DFT results

According to HSE06 ΔSCF on r2SCAN geometries, a defect pair of a Ti atom occupying a Zr lattice site and an Y atom occupying a Zr lattice site (Ti_Zr–Y_Zr) in monoclinic zirconium dioxide [P21/c, #14] (charge -1, atom: Y with 7 O at 2.17 to 2.36 Å, part of the defect) (remark: such values missed their lab check, which had only other elements) has an Y 3d binding energy minus that of yttrium substituting for zirconium in charge state -1 of 0.21 eV.